Calculated properties

otherwise H-covered Si(001)-2×1, reaction SiH2CH3* + H* → SiH2* + CH4(g) (elimination from an adsorbed fragment; the group's CH3 leaves with the other site's H) at the two atoms of one dimer (Si-SiH2CH3 and Si-H), 2.36 nm² cell / rev-vdW-DF2//r²SCAN+rVV10 (remark: not checked against measurements; may be too high, as the path was followed without spin; the path's product lies well above the lowest) / reverse barrier from the adsorbed products 0.68 eV
amorphous InGaZnO$_{4}$ generated with a cooling rate of 3 K/ps, O atom (bonded to 1 In, 1 Ga and 1 Zn; 2.48 Å from the defect) at interstitial H (charge -1; as H on metal; nearest metals Ga at 1.6 Å, Zn at 1.8 Å, Zn at 2.5 Å, Ga at 2.6 Å and Zn at 2.7 Å) / LAK on r²SCAN geometries (remark: such values missed their lab check; a learned potential made the glass; usually not the lowest form at this charge) / ¹⁷O NMR quadrupolar coupling parameter C_Q 2.81 MHz
monoclinic ZrO$_{2}$($\bar{1}$11) hydroxylated to 4.5 bridged OH groups/nm², surface O atom (bonded to 2 H and Zr; donating an H bond to S; 0.5 Å above the adsorbate-free surface's top heavy atom) beside reacted BuSH (split into C4H9S (on Zr) and H (on O)), at a coverage of 0.75/nm² / r²SCAN on r²SCAN+rVV10 geometries (remark: other products may be lower) / atoms-in-molecules (AIM) charge on O in the ground state -1.30 e / Bader charge on O in the core-hole state, including the charge of the hole -0.83 e
amorphous In-Zn-O with In:Zn = 5:1, O atom (bonded to 3 In and 1 Zn; 3.86 Å from the defect) at an O vacancy holding one H (charge +1; as H on metal; the missing O was bonded to 4 In and 1 Zn; nearest metals Zn at 1.9 Å, In at 2.4 Å, In at 2.6 Å, In at 2.8 Å and In at 2.8 Å) / LAK on r²SCAN geometries (remark: such values missed their lab check; a learned potential made the glass) / ¹⁷O NMR quadrupolar coupling parameter C_Q -1.78 MHz
pristine Mo(110), reaction AlMe3 → C3H8Al* + H* (by C-H scission; AlMe3 = trimethylaluminium), 1.12 nm² surface unit cell / RPBE//r²SCAN+rVV10 (remark: r2SCAN+rVV10 missed its lab check on barriers; a lower path may exist; a lower, reacted state exists) / energy barrier with respect to the adsorbed state 0.57 eV
bare β-Ga2O3(010), O atom (in C2H3O2; bonded to C, and to Ga of the surface; one of 2 alike) of reacted acetic acid (split into C2H3O2 (on Ga) and H (on O)), coverage 0.73 per nm² / r²SCAN ΔSCF on r²SCAN+rVV10 geometries (remark: its lab check passed, but had no case like this; the surface is metastable, as it has a lower form; other products may be lower) / O 1s BE (vs. E$_{vac}$ of the adsorbate-free surface, one-point calibration to experiment) 538.56 eV / XPS chemical shift of O 1s from the substrate component 2.22 eV / O 1s XPS shift due to initial-state effects, measured from the substrate's own peak 1.25 eV / final-state (screening) contribution to the O 1s binding energy shift from the substrate line 0.97 eV
dissociation of an isolated OsO$_{2}$F molecule into OsOF and O⁻ upon capture of a free electron / ωB97M-V//ωB97X-D3(BJ) (remark: not checked against measurements; unsure, as CCSD(T) disagrees) / thermochemical threshold at 0 K 4.31 eV
Hf$_{0.25}$Zr$_{0.75}$O$_{2}$ in the antipolar orthorhombic Pbca structure with a non-compensated O vacancy content of 3.12% (per O site), cell and ions relaxed to zero stress, single Zr$_{24}$Hf$_{8}$O$_{62}$ SQS cell / r2SCAN meta-GGA (remark: not checked against measurements) / shortest pseudocubic lattice parameter 5.038 Å / second-longest pseudocubic lattice parameter 5.071 Å / longest pseudocubic lattice parameter 5.259 Å
magnesium- and fluorine-doped TiO$_{2}$ anatase (1 Mg in place of titanium and 2 F in place of oxygen in 16 formula units), lowest-energy configuration found, relaxed to zero stress, space group C2, parent anatase axes with a ≤ b, single domain at 0 K and constant strain / r²SCAN+rVV10 with PBEsol's Born charges and ε∞ (remark: this method missed its lab check) / isotropic average of the static dielectric tensor 45.6 / static relative permittivity along the a axis 56.4 / static κ along the b axis 56.4 / c-axis static dielectric constant 24.1
triclinic ordered Hf$_{0.5}$Zr$_{0.5}$O$_{2}$ (space group P$\bar{1}$), $\mathrm{F_{O}}$, ordered alloy, 2i site coordinated by 1 Hf, 2 Zr and 1 O, mean distance 2.20 Å / DD-RSH-CAM (remark: this method missed its lab check) / (+/0) thermodynamic transition level above the valence band edge 5.95 eV / (+/0) thermodynamic transition level below the conduction band edge 0.57 eV
pristine amorphous Al$_{2}$O$_{3}$ surface, reaction Al(OCH3)2* + CH3OH(g) → Al(OCH3)3* + H* (on O) at a top Al atom (originally bonded to 3 O), surface unit cell of 1.11 nm² / ωB97M-V//r²SCAN+rVV10 (remark: not checked against measurements; one patch of a glass that a learned potential made) / energy of reaction for ligand uptake -0.84 eV
amorphous In-Ga-Zn oxide (In:Ga:Zn = 2:3:1), Ga atom (bonded to 5 O at 1.88 to 2.08 Å), defect-free, quenched sample 1 / LAK on r²SCAN geometries (remark: such values missed their lab check; a learned potential made the glass) / ⁷¹Ga quadrupole coupling constant (C_Q) 16.3 MHz
exchange reaction SiHCl$_{3}$(g) + Al(CH$_{3}$)$_{3}$(g) → SiHCl$_{2}$CH$_{3}$(g) + Al(CH$_{3}$)$_{2}$Cl(g) / transition-state theory with Eckart tunneling on CCSD(T)//ωB97X-D3(BJ) (remark: not checked against measurements) / log₁₀[k$_{∞}$(100 °C)/(cm³ molec⁻¹ s⁻¹)] -25.7 / log₁₀[k$_{∞}$(200 °C)/(cm³ molec⁻¹ s⁻¹)] -23.4 / log₁₀[k$_{∞}$(300 °C)/(cm³ molec⁻¹ s⁻¹)] -22.0 / log₁₀[k$_{∞}$(400 °C)/(cm³ molec⁻¹ s⁻¹)] -20.9
an isolated pair of neutral Ca and Ge atoms, lowest electronic state found, head-on collision, by centre-of-mass energy / scalar-relativistic Hartree-Fock (remark: not checked against measurements) / minimum interatomic separation R$_{min}$ in a collision at 1 eV 2.205 Å / minimum interatomic separation R$_{min}$ in a collision at 3 eV 2.037 Å / minimum interatomic separation R$_{min}$ in a collision at 10 eV 1.678 Å / minimum interatomic separation R$_{min}$ in a collision at 30 eV 1.340 Å / minimum interatomic separation R$_{min}$ in a collision at 100 eV 1.028 Å / minimum interatomic separation R$_{min}$ in a collision at 300 eV 0.754 Å
amorphous multicomponent oxide with In, Ga and Zn cations in a mole ratio of 3:1:2, O atom (bonded to 1 In, 1 Ga and 2 Zn; to 1 In, 1 Ga and 1 Zn without the defect; 3.52 Å from the defect) at interstitial H (charge +1; as a hydroxyl; nearest metals Zn at 2.4 Å, In at 2.7 Å, In at 2.7 Å, In at 2.7 Å and Ga at 3.4 Å) / r2SCAN meta-GGA (remark: such values missed their lab check; a learned potential made the glass) / ¹⁷O NMR quadrupolar coupling parameter C_Q 3.03 MHz / asymmetry parameter of the nuclear quadrupole interaction 0.58
rutile TiO2 (space group P42/mnm), interstitial H next to interstitial H, charge 0, spin 1, about C1 symmetry, nucleus: O with 3 Ti at 1.88 to 2.03 Å, 2.03 Å from the atom with the most spin / PBEsol on HSE06 geometries / ¹⁷O isotropic hyperfine coupling constant 2.08 MHz / anisotropic ¹⁷O hyperfine coupling constant b (A∥ = a + 2b) -0.88 MHz / ∫(ρ↑ − ρ↓) dV over the atom's Voronoi cell 0.010 electrons